Simulation summary

[transition-state theory on rev-vdW-DF2//r²SCAN+rVV10] bare TiN(100), reaction Ru(EtCp)(dmpd) → Ru(dmpd)* + EtCp* (Ru(EtCp)(dmpd) = (2,4-dimethylpentadienyl)(ethylcyclopentadienyl)ruthenium) at a full inhibitor layer of ethanol (bound by EtOH → C2H5O* + ½ H2; 6.7 per nm²), 1.78 nm² cell, gas at 10 Pa (remark: not checked against measurements; a surface atom is drawn up, over an unknown barrier; from a constrained structure, not a true saddle; with estimated vibrations): activation energy of the reaction from the adsorbed state, from the local Arrhenius slope at 250 °C = 6.62 eV, log10[k(250 °C)/s⁻¹] for the adsorbed precursor state reacting = -49.9, log10 of the reactive uptake coefficient at 250 °C = -65.2